DFT results

Formula, Case, Method, Remark, Result
clean TiN(100), "N atom (in C12H29N3Ta; bonded to C and Ta, and to Ti of the surface) of the adsorbed product of the step Ta(NtBu)(NEt2)3 → Ta(NtBu)(NEt2)2* + NEt2*, coverage 0.86 per nm²", RPBE ΔSCF on r2SCAN+rVV10 geometries, "its lab check passed, but had no case like this; the product may have lower forms; the hole is probably overscreened in this small cell", "core-level N 1s binding energy (from the Fermi level, calibrated to one measured line) 397.44 eV; core-level N 1s binding-energy shift (relative to the substrate's own line) 0.22 eV"
clean GaN(10-10), "surface N atom (bonded to 3 Ga, and to Cl of the adsorbate; level with the adsorbate-free surface's top heavy atom) beside reacted Cl2 (split into Cl (on N) and Cl (on Ga)), coverage 1.01 per nm²", HSE06 ΔSCF on r2SCAN+rVV10 geometries, "its lab check passed, but had no case like this; other products may be lower; less sure, as electrons probably drifted into a level that the hole pulls down", "core-level N 1s binding energy (from the vacuum level of the adsorbate-free surface, calibrated to one measured line) 403.72 eV; core-level N 1s binding-energy shift (relative to the substrate's own line) 1.93 eV"
"Si(100)(2×1) with 0.5 ML OH and 0.5 ML H paired on each dimer, with OH confined to one side of the row", "N atom (in a molecule with no bond to the surface; bonded to 2 N; accepting an H bond from O) of intact adsorbed benzotriazole, coverage 0.85 per nm²", HSE06 ΔSCF on r2SCAN+rVV10 geometries, "its lab check passed, but had no case like this; the surface is metastable, as it has a lower form; less sure, as electrons probably drifted into a level that the hole pulls down", "core-level N 1s binding energy (from the vacuum level of the adsorbate-free surface, calibrated to one measured line) 405.99 eV"
β-Si3N4(0001) with 6.0 NH2 and 6.0 NH per nm², "surface N atom (bonded to 2 H and Si, and to Zr of the adsorbate; 0.1 Å above the adsorbate-free surface's top heavy atom) beside the adsorbed product of the step N-Zr(NEtMe)3* + NH3 → N-Zr(NH2)(NEtMe)2* + HNEtMe (earlier: Zr(NEtMe)4 binds at N-H and loses NEtMe as HNEtMe), coverage 0.67 per nm²", HSE06 ΔSCF on r2SCAN+rVV10 geometries, "its lab check passed, but had no case like this; the product may have lower forms", "core-level N 1s binding energy (from the vacuum level of the adsorbate-free surface, calibrated to one measured line) 402.60 eV; core-level N 1s binding-energy shift (relative to the substrate's own line) 2.17 eV"
bare AlN(10-10), "surface N atom (bonded to 3 Al, and to Ti of the adsorbate; level with the adsorbate-free surface's top heavy atom) beside the adsorbed product of the step Ti(NMe2)4 → Ti(NMe2)3* + NMe2*, coverage 1.08 per nm²", PBEsol ΔSCF on r2SCAN+rVV10 geometries, "its lab check passed, but had no case like this; the product may have lower forms", "core-level N 1s binding energy (from the vacuum level of the adsorbate-free surface, calibrated to one measured line) 401.12 eV; core-level N 1s binding-energy shift (relative to the substrate's own line) -0.24 eV"
"hydroxylated α-Al2O3(0001), with 15.3 bridging OH per nm²", "N atom (in a molecule with no bond to the surface; bonded to 2 C and Mo; one of 2 alike) of intact adsorbed Mo(NtBu)2(NMe2)2, coverage 0.73 per nm²", r2SCAN ΔSCF on r2SCAN+rVV10 geometries, "its lab check passed, but had no case like this", "core-level N 1s binding energy (from the vacuum level of the adsorbate-free surface, calibrated to one measured line) 402.40 eV"
α-cristobalite SiO2(101) with 4.9 single silanols per nm², "N atom (in C4H12NO3Si; bonded to 2 C and Si) of the adsorbed product of the step O-SiH2(NEt2)* + O3 → O-SiH2(NEtCHMe-OOOH)* (earlier: SiH2(NEt2)2 binds at O-H and loses NEt2 as HNEt2), coverage 0.61 per nm²", HSE06 ΔSCF on r2SCAN+rVV10 geometries, "its lab check passed, but had no case like this; the product may have lower forms", "core-level N 1s binding energy (from the vacuum level of the adsorbate-free surface, calibrated to one measured line) 404.45 eV"
clean Pd(111) surface, "N atom (in C6H18N3Si; bonded to 2 C and Si, and to Pd of the surface; one of 2 alike) of reacted SiH(NMe2)3 (split into C6H18N3Si (on Pd) and H (on Pd)), coverage 0.95 per nm²", r2SCAN ΔSCF on r2SCAN+rVV10 geometries, "its lab check passed, but had no case like this; other products may be lower", "core-level N 1s binding energy (from the Fermi level, calibrated to one measured line) 398.62 eV"
"Si0.5Ge0.5(100) with every Si–Ge dimer saturated by OH (on Si) and H (on Ge), adjacent dimers in a row oppositely oriented", "N atom (in C11H24N3Zr; bonded to 2 C and Zr; one of 2 alike) of reacted ZrCp(NMe2)3 (turned into C11H24N3Zr (with H from the slab, on O)), coverage 0.82 per nm²", HSE06 ΔSCF on r2SCAN+rVV10 geometries, "its lab check passed, but had no case like this; one random arrangement of the alloy; other products may be lower", "core-level N 1s binding energy (from the vacuum level of the adsorbate-free surface, calibrated to one measured line) 401.74 eV"
bare m-HfO2(-111) surface, "N atom (in C6H4N3; bonded to C and N, and to Hf of the surface) of reacted benzotriazole (split into C6H4N3 (on Hf) and H (on O)), coverage 0.76 per nm²", r2SCAN ΔSCF on r2SCAN+rVV10 geometries, "its lab check passed, but had no case like this; other products may be lower", "core-level N 1s binding energy (from the vacuum level of the adsorbate-free surface, calibrated to one measured line) 404.41 eV"
bare GaAs(110), "N atom (bonded to 2 H and N) of intact adsorbed N2H4, coverage 0.74 per nm²", HSE06 ΔSCF on r2SCAN+rVV10 geometries, "its lab check passed, but had no case like this", "core-level N 1s binding energy (from the vacuum level of the adsorbate-free surface, calibrated to one measured line) 405.48 eV"
"ZnO(0001) (wurtzite, hydroxylated, 5.6 bridging OH/nm²)", "N atom (bonded to 2 H and N, and to Zn of the surface; donating an H bond to O; one of 2 alike) of intact adsorbed N2H4, coverage 0.92 per nm²", r2SCAN ΔSCF on r2SCAN+rVV10 geometries, the slab has an unscreened polarization field; the slab's own field lowers the top's lines by roughly 0.2 eV against the substrate's; a bond of the surface opens, "core-level N 1s binding energy (from the vacuum level of the adsorbate-free surface, calibrated to one measured line) 404.19 eV"
bare m-ZrO2(-111) surface, "N atom (bonded to 2 N, and to Zr of the surface) of intact adsorbed benzotriazole, coverage 0.75 per nm²", r2SCAN ΔSCF on r2SCAN+rVV10 geometries, "its lab check passed, but had no case like this; less sure, as electrons probably drifted into a level that the hole pulls down", "core-level N 1s binding energy (from the vacuum level of the adsorbate-free surface, calibrated to one measured line) 406.85 eV"
clean Mo(110) surface, "N atom (bonded to H, C and Si, and to Mo of the surface; one of 2 alike) of intact adsorbed SiH2(NHtBu)2, coverage 0.65 per nm²", RPBE ΔSCF on r2SCAN+rVV10 geometries, "its lab check passed, but had no case like this; at best metastable, as a reacted form is lower", "core-level N 1s binding energy (from the Fermi level, calibrated to one measured line) 398.78 eV"
bare Cu(111), "N atom (bonded to 2 C and Ti; N-C 1.45 to 1.46 Å, N-Ti 1.91 Å) of intact adsorbed Ti(NMe2)4, coverage 0.67 per nm²", PBEsol ΔSCF on r2SCAN+rVV10 geometries, "its lab check passed, but had no case like this", "core-level N 1s binding energy (from the Fermi level, calibrated to one measured line) 398.30 eV"
clean NiSi(010) slab (Miller indices referred to the Pnma cell with b shortest), "N atom (bonded to 2 C and Hf, and to Ni of the surface) of intact adsorbed HfCp(NMe2)3, coverage 0.44 per nm²", RPBE ΔSCF on r2SCAN+rVV10 geometries, "its lab check passed, but had no case like this; the thin slab distorts; the surface is metastable, as it has a lower form", "core-level N 1s binding energy (from the Fermi level, calibrated to one measured line) 398.88 eV"
"bare Ge(100), with buckled dimers (p(2×2))", "N atom (bonded to 2 N) of intact adsorbed benzotriazole, coverage 0.78 per nm²", PBEsol ΔSCF on r2SCAN+rVV10 geometries, "its lab check passed, but had no case like this; less sure, as electrons probably drifted into a level that the hole pulls down", "core-level N 1s binding energy (from the vacuum level of the adsorbate-free surface, calibrated to one measured line) 405.10 eV"
Ru(0001) with 1 ML of H in fcc sites, "N atom (in a molecule with no bond to the surface; bonded to H, C and N) of intact adsorbed benzotriazole, coverage 0.99 per nm²", RPBE ΔSCF on r2SCAN+rVV10 geometries, "its lab check passed, but had no case like this; a charge-transfer final state, so the main line may lie higher", "core-level N 1s binding energy (from the Fermi level, calibrated to one measured line) 400.61 eV"
"hydroxylated hexagonal La2O3(0001), with 10.0 OH per nm²", "N atom (in C12H29N3Ta; bonded to 2 C and Ta; one of 2 alike) of the adsorbed product of the step O-H* + Ta(NtBu)(NEt2)3 → O-Ta(NtBu)(NEt2)2* + HNEt2, coverage 0.83 per nm²", r2SCAN ΔSCF on r2SCAN+rVV10 geometries, "its lab check passed, but had no case like this; one of several forms of this termination; the surface is metastable, as it has a lower form; the product may have lower forms; a little less sure, as it converged slowly", "core-level N 1s binding energy (from the vacuum level of the adsorbate-free surface, calibrated to one measured line) 401.24 eV"